| Crystal | Symmetry | System | Theory | Density of states within about 0.4 eV of the Fermi level [states/eV per atom] |
|---|---|---|---|---|
| Ca<sub>2</sub>MgPd<sub>3</sub>As<sub>4</sub> | P-4m2 | point defect Au<sub>Pd</sub> (4-fold site), 1 in 12 | optB86b-vdW | 0.355 |